First-principles data

1. (010) Cs₂Ag₂ZrTe₄ surface [C222]: RPBE (remark: relaxed again to a volume 9% larger than its try's) RPBE ΔE_ads(*H) 1.44 eV
2. (010) Sr₃Cd₂Sn₃ surface [Cmcm]: RPBE RPBE ΔE_ads(*H) 0.12 eV
3. (112) LaNi₂AsN surface [Cmcm]: RPBE RPBE ΔE_ads(*H) -0.40 eV
4. Zr5Sb3S [P63/mcm], (11-22) surface: RPBE RPBE ΔE_ads(*H) -0.81 eV